LDA on r2SCAN+rVV10 geometries run on co-substituted Sc_Al–O_N pair at the 180° (213̄0) DW in wurtzite-phase AlN, an IDB* with a kink every 2½ cells, whose step moves those kinks, charge +1, defect at (0.333, 0.667, 0) and (0.667, 0.333, 0) of the non-polar parent's cell, one defect per 82 Å² of wall (remark: not checked against measurements; uncorrected for its images' field, which can attract the wall) finished: E_bind (defect–wall, positive when attractive) = 0.241 eV, absolute domain-to-domain energy difference of the defect = 0.000 eV
optB88-vdW//r2SCAN+rVV10 run on native copper oxide modeled as Cu₂O(100) with 5.6 bridging OH nm⁻², tetrakis(tert-butoxo)hafnium adsorbed, 1.43 nm² cell (remark: not checked against measurements; crowded by its periodic images; includes a rearrangement of the surface) finished: E_ads of the molecule (negative = bound) = -1.46 eV
transition-state theory on rev-vdW-DF2//r2SCAN+rVV10 run on amorphous Si₃N₄ with 4.3 NH₂ and 4.3 NH per 100 Å² of surface, ethanol adsorbed, 1.16 nm² cell, gas at 10 Pa (remark: not checked against measurements; one patch of a glass that a learned potential made; the slab has a lower form) finished: log₁₀ of the equilibrium fractional surface coverage of the undissociated molecule at 250 °C, reactions excluded = -5.2
DFT (r2SCAN) run on amorphous InGaZnO₄ cooled from the melt at 270 K/ps, In atom (bonded to 5 O; 3.94 Å from the defect) at an O vacancy holding two H (charge 0; as two H on metals; the missing O was bonded to 2 In and 2 Zn; nearest metals Zn at 1.8 Å, Zn at 2.0 Å, In at 2.2 Å, Ga at 3.4 Å and Ga at 3.5 Å) (remark: not checked against measurements; a learned potential made the glass; includes a lasting rearrangement of the glass; with the core hole its sign may differ) finished: initial-state ΔBE(In 1s) vs. the In mean in the defect-free film = -0.02 eV, initial-state chemical shift of the In 1s XPS binding energy from the same atom's defect-free value = -0.43 eV
ωB97M-V//ωB97X-D3(BJ) run on dissociative electron ionisation of an isolated RhF(NH₂) molecule giving neutral Rh(NH₂), F⁺ and 2 outgoing electrons (remark: not checked against measurements; a ground state's spin is unsure) finished: thermodynamic threshold (T = 0 K) = 21.61 eV
r2SCAN+rVV10 run on non-polar orthorhombic (Pbcn) HfO2 with Co on 6.25% of the cation sites and compensating vacancies on 3.12% of the O sites, stress-free, one quasi-random Hf30Co2O62 cell (remark: not checked against measurements) finished: E − E_Pca2_1 = 94.9 meV per formula unit
LAK on r2SCAN geometries run on In-Ga-Zn oxide (amorphous, 4:2:3 metal atomic ratio), H atom (neighbours Ga at 1.68 Å (which has 4 O), In at 1.94 Å (5 O); nearest O at 2.56 and 2.64 Å) at an O vacancy holding one H (charge -1; as H on metal; the missing O was bonded to 2 In and 1 Ga; nearest metals Ga at 1.7 Å, In at 2.1 Å, Zn at 2.7 Å, In at 3.4 Å and Zn at 3.5 Å) (remark: such values missed their lab check, which had only other elements; a learned potential made the glass; it may ionize in a larger cell; metals trap two of the electrons, and in HSE06 such forms are almost never as stable as charge +1; includes a lasting rearrangement of the glass) finished: ²H quadrupolar coupling constant (C_Q) = 0.071 MHz, ηQ = 0.17
PBEsol ΔSCF on r2SCAN+rVV10 geometries run on amorphous HfO₂ with 6.7 OH groups/nm², Cl atom (bonded to 3 F, and to O of the surface) of intact adsorbed ClF3, coverage 0.84 per nm² (remark: not checked against measurements; one small patch, and a learned potential made the glass; at best metastable, as a reacted form is lower; less sure, as electrons probably drifted into a level that the hole pulls down) finished: Cl 2p3/2 binding energy shift relative to Cl bonded to 3 F in gas-phase ClF₃ = -4.73 eV
hybrid DFT (HSE06) run on α-Al₂O₃ (No. 167), rhodium at an interstitial site (Rhᵢ), net spin 1 μB at charge +2 and 2 μB at charge +1 (remark: the carrier changes its orbital on the way; from an extrapolated curve; such barriers missed their lab check, and real ones can be far lower) finished: classical activation energy for electron capture at charge +2, from the CC diagram = 0.88 eV, classical activation energy for hole capture at charge +1, from the CC diagram = 0.90 eV
DFT (PBEsol) run on yttrium-doped wurtzite Al₀.₆₇Sc₀.₃₃N (8.33% of cation sites), stress-free, one quasi-random Al28Sc16Y4N48 cell, lowest unconstrained path found for polarization reversal in 48 formula units (remark: not checked against measurements) finished: polarization reversal barrier = 54.4 meV per formula unit
ωB97M-V/SMD//B3LYP-D4 with 12 explicit outer waters run on reaction of [Ca(H₂O)₈]²⁺ with C₂H₃O₂⁻ in water to give [Ca(C₂H₃O₂)(H₂O)₆]⁺ and 2 H₂O, ligand, in any protonation state: acetate (remark: this method missed its lab check; the method's mean absolute error on like measurements is 1.8 log units) finished: log K for binding at 25 °C = 3.7, ΔG°_rxn(25 °C) = -21.2 kJ/mol
r2SCAN+rVV10 run on clean 2×1-reconstructed Si(001) surface with one C atom at the nearest like surface site to which the reaction site is not bonded, reaction Si2H6(g) → Si2H5* + H* (dissociative adsorption) at the two atoms of one dimer (bare Si and bare Si), 2.36 nm² cell (remark: not checked against measurements) finished: reactant adsorption energy (negative if bound) = -0.61 eV, reaction energy with the separated reactants as the zero of energy, to the product = -2.49 eV
r2SCAN with HSE06 band edges run on cubic diamond (C), platinum at a substitutional site (PtC) (remark: not converged with the cell's size; spin-orbit coupling matters here, and is left out; less sure for a partly filled d or f shell; the host's gap may be too narrow) finished: (0/−) CTL above the VBM = 3.77 eV, (0/−) CTL below the CBM = 1.53 eV
r2SCAN+rVV10 run on amorphous TiO₂ with 4.1 OH/nm², reaction Ru(tmm)(CO)3 → Ru(tmm)(CO)2* + CO (Ru(tmm)(CO)3 = tricarbonyl(trimethylenemethane)ruthenium) at a full inhibitor layer of ethanol (bound by EtOH + OH* → C2H5O* + H2O; 4.1 per nm²), less one molecule per cell,, 1.46 nm² cell (remark: an unconfirmed saddle; one patch of a glass that a learned potential made) finished: q_Bader of the reacting O atom at the transition state = -1.10 e, q_Bader of the reacting Ru atom at the transition state = 0.86 e, q_Bader of the reacting C atom at the transition state = 1.21 e
optB88-vdW//rev-vdW-DF2 run on loss of one H atom from adsorbed BH₃ to the Rh(111) surface, leaving BH₂* and H*, at a chlorine precoverage of 7.0 atoms per nm², 1.01 nm² cell (remark: the same calculation in rev-vdW-DF2 missed its lab check on clean surfaces' barriers) finished: activation energy from the adsorbed reactant = 0.01 eV, ETS − E(separately adsorbed products) = 0.29 eV, ΔETS relative to the clean surface (gas-phase reference for both) = 1.11 eV
DFT (r2SCAN) run on CuAu-ordered GaAlAs2 (P-4m2), Cr on Al's site, an ordered alloy finished: unpaired electron count at charge +1 = 2, unpaired electron count at charge 0 = 3, unpaired electron count at charge -1 = 4, unpaired electron count at charge -2 = 5, local magnetic moment on the Cr atom in charge state +1, within its PAW sphere = 2.61 Bohr magnetons, local magnetic moment on the Cr atom in charge state 0, within its PAW sphere = 2.93 Bohr magnetons
LAK on r2SCAN geometries run on amorphous ternary oxide containing gallium and zinc in a mole ratio of 1 to 5, Zn atom (bonded to 4 O; 2.57 Å from the defect) at interstitial H (charge -1; as a hydroxyl; nearest metals Zn at 2.5 Å, Zn at 2.6 Å, Zn at 2.7 Å, Zn at 3.0 Å and Zn at 3.0 Å) (remark: such values missed their lab check; a learned potential made the glass; it may ionize in a larger cell; metals trap two of the electrons, and in HSE06 such forms are almost never as stable as charge +1) finished: C_Q(⁶⁷Zn) = 22.5 MHz
HSE06 on r2SCAN+rVV10 geometries run on Sr-doped monoclinic HfO₂ (P21/c) with Sr on 3.12% of cation sites and charge-compensating vacancies on 1.56% of O sites, clamped to the polar phase's (001) plane at +2% biaxial strain, in its own lowest orientation, one quasi-random Hf31SrO63 cell (remark: not checked against measurements) finished: calculated E_gap (counting any defect levels) = 5.42 eV
optB88-vdW//rev-vdW-DF2 run on elementary step CH₂* → CH* + H* at the Al/Ir-terminated (110) surface of IrAl (remark: the same calculation in rev-vdW-DF2 missed its lab check) finished: activation energy from the adsorbed reactant = 0.59 eV
rev-vdW-DF2 run on adsorbed TaNF₄ on ε-TaN(101̄1) (N termination) finished: minimum adsorbate–surface Ta–N distance = 2.15 Å, shortest adsorbate-surface Ta-Ta bond length = 2.99 Å, minimum adsorbate–surface F–Ta distance = 2.06 Å, minimum adsorbate–surface N–Ta distance = 2.01 Å, maximum Ta-F bond length within the adsorbate = 2.28 Å, intramolecular Ta–N bond length of the adsorbed species = 1.89 Å
rev-vdW-DF2 run on *CCHC(C)CH(C)O → *CCHC(C)CHC + *O over Ru(101̄1) finished: r(C···O) of the scissile bond in the transition structure = 1.86 Å, absolute value of the transition-state imaginary frequency, frozen slab = 453 cm-1, net Bader charge of the adsorbate at the transition state = -2.16 e, ZPE(TS) − ZPE(reactant state) = -0.04 eV
harmonic transition-state theory on rev-vdW-DF2 run on BO_ads → B_ads + O_ads on RuAl(100), Al-terminated (remark: this method missed its lab check on barriers) finished: log10 of the forward rate coefficient in s⁻¹ at 200 °C = -7.1, log10 of the forward rate coefficient in s⁻¹ at 300 °C = -3.7, log10 of the forward rate coefficient in s⁻¹ at 400 °C = -1.2, log10(k_rev/s⁻¹) at 300 °C, per site at unit coverages = 8.7
RPBE on rescaled rev-vdW-DF2 geometries run on Cl-doped ferromagnetic Ni(100) (one Ni site substituted, 3.4 Å below the surface) (remark: the same calculation in rev-vdW-DF2 missed its lab check on pure metals) finished: substitution energy with Cl referenced to HCl(g) − ½ H₂(g) and Ni to ferromagnetic bulk Ni = 3.41 eV, segregation energy relative to the equivalent site 5.2 Å below the surface (negative if this site is favored) = 0.00 eV
LAK + Boltzmann transport with a constant relaxation time run on tetragonal CaNiGeH (No. 129), r2SCAN structure (remark: the same calculation in r2SCAN missed its lab check on Hall coefficients for a constant mean free path; so anisotropic that a polycrystal's value can lie far from the mean) finished: weak-field ordinary Hall coefficient at 295 K with the magnetic field along the a axis = 2.16 ×10⁻¹⁰ m³/C, ordinary Hall resistivity per unit field ρH/B at 295 K for weak B along c (negative for electron-like conduction) = -0.974 ×10⁻¹⁰ m³/C, low-field ordinary Hall constant at 295 K, averaged over field directions (positive if hole-like) = 1.11 ×10⁻¹⁰ m³/C
LAK on r2SCAN geometries run on amorphous ternary oxide containing indium and zinc in a mole ratio of 1 to 3, O atom (bonded to 1 In and 3 Zn; 2.13 Å from the defect) at interstitial H (charge -1; as a hydroxyl; nearest metals Zn at 2.4 Å, In at 2.5 Å, Zn at 2.6 Å, In at 2.6 Å and Zn at 2.8 Å) (remark: such values missed their lab check; a learned potential made the glass; metals trap two of the electrons, and in HSE06 such forms are almost never as stable as charge +1; includes a lasting rearrangement of the glass) finished: nuclear quadrupole coupling constant C_Q of ¹⁷O = -1.94 MHz
CCSD(T)//PBE0-D3(BJ) run on the gas-phase reaction MgMe2 + H2O → MgMe(OH) + CH4 (remark: not checked against measurements) finished: reaction enthalpy ΔHr at T = 298 K = -140.6 kJ/mol
ωB97M-V//ωB97X-D3(BJ) run on the gas-phase dissociative ionization e⁻ + InMe2(hfac) → InMe(hfac) + CH3⁺ + 2 e⁻, hfac: hexafluoroacetylacetonato (remark: not checked against measurements) finished: thermodynamic threshold (T = 0 K) = 12.59 eV
DD-PBE0 run on N on O's site in amorphous In-Ga-Zn oxide (In:Ga:Zn = 2:2:1), mean over sites (remark: a learned potential made the glass; not checked against measurements, and a related check on crystals missed; a single hole may be bound too weakly) finished: (+/0) CTL below the CBM = 1.40 eV, (0/−) CTL below the CBM = 1.16 eV, (+/0) CTL above the VBM = 2.08 eV, (0/−) CTL above the VBM = 2.32 eV
PBE0-D3(BJ)//ωB97X-D3(BJ) run on cleavage of the ZrCl–F bond in gas-phase ZrFCl (remark: not checked against measurements; a ground state's spin is unsure) finished: 0 K bond dissociation energy = 6.65 eV
PBE0-D3(BJ) run on gaseous SnH2 finished: dipole moment of the molecule, μ = 0.67 D, energy of the highest-lying occupied molecular orbital = -6.62 eV, calculated E_gap (HOMO-LUMO) = 3.63 eV, ZPVE = 25.4 kJ/mol, standard molar entropy at 298 K = 230 J/(mol K), strongest infrared absorption peak, harmonic wavenumber = 1730 cm-1
r2SCAN+rVV10 run on SiMe4 adsorbed on TiN(111), with a full layer of O in the places of the next N, coverage 1.08 per nm², intact (remark: an idealized termination) finished: nearest nonbonded approach of adsorbate H to surface Ti = 3.46 Å
binary-encounter-Bethe (BEB) theory on Hartree-Fock orbitals with an ωB97M-V threshold run on gaseous SiF3(Me-amd), name: (N,N'-dimethylacetamidinato)trifluorosilane (remark: not checked against measurements) finished: 70 eV total electron ionisation (EI) cross-section = 16.9 Å², 100 eV total electron ionisation (EI) cross-section = 17.4 Å², 200 eV total electron ionisation (EI) cross-section = 14.8 Å², 500 eV total electron ionisation (EI) cross-section = 9.23 Å², 1000 eV total electron ionisation (EI) cross-section = 5.73 Å²